{"formula": "polar orthorhombic hafnium oxide", "sg": "Pca21", "case": "magnesium-magnesium pair (Mg_Hf–Mg_Hf), charge -1, spin 1/2, about C1 symmetry, nucleus: O with 3 Hf at 2.12 to 2.21 Å and 1 Mg at 2.16 Å, 2.99 Å from the atom with the most spin", "xc": "HSE06", "remark": "this charge is never the stable one; the electron may be partly the host's own", "¹⁷O A-tensor eigenvalue of smallest magnitude [MHz]": 0.37, "¹⁷O principal hyperfine coupling constant (middle by magnitude) [MHz]": 0.42, "¹⁷O principal hyperfine coupling constant (largest in magnitude) [MHz]": -10.4, "core-polarization contribution to the ¹⁷O isotropic hyperfine coupling constant [MHz]": 2.71}
{"formula": "α-alumina", "case": "lanthanum-oxygen pair (La_Al–O_i), charge +1, spin 1/2, about C1 symmetry, nucleus: O with 3 Al at 1.81 to 1.93 Å and 1 La at 2.16 Å, 2.4 Å from the atom with the most spin", "xc": "HSE06", "¹⁷O A-tensor eigenvalue of smallest magnitude [MHz]": -0.40, "¹⁷O principal hyperfine coupling constant (middle by magnitude) [MHz]": -0.52, "¹⁷O principal hyperfine coupling constant (largest in magnitude) [MHz]": -12.1, "core-polarization contribution to the ¹⁷O isotropic hyperfine coupling constant [MHz]": 2.81}